Calculated properties

Formula & System & Theory & Remark & (+1/0) charge transition level above the VBM of amorphous InGaZnO4 [eV] & Depth of the (+1/0) defect level below the conduction band edge of amorphous InGaZnO4 [eV] & (+1/0) charge transition level above the VBM of amorphous SiO2 [eV] & Depth of the (+1/0) defect level below the conduction band edge of amorphous SiO2 [eV] \\
\hline
an O vacancy near the interface of amorphous SiO2 on amorphous InGaZnO4 & 3.3 Å into the amorphous InGaZnO4 from interface 1, at a site bonded to 1 Ga + 1 In + 2 Zn & HSE06 & one site in one model; one charge is only metastable; the glass itself may hold the carrier; includes a wider rearrangement of the stack; this method missed its lab check & 2.67 & -0.04 & 3.03 & 4.44 \\